DFT results

TASK gives interstitial O atom in the vicinity of the a-SiO2/a-InGaZnO4 interface (2.9 Å into the amorphous InGaZnO4 from interface 2, bonded to 2 O + 1 Zn at charge +2, bonded to 1 In + 1 Si + 2 Zn at charge -2) (remark: one site in one model; a metastable level in HSE06; its depth differs with its charge; the same calculation in HSE06 missed its lab check) a Fermi level above the amorphous InGaZnO4 VBM at which charge states 0 and -1 have equal formation energy of 1.05 eV.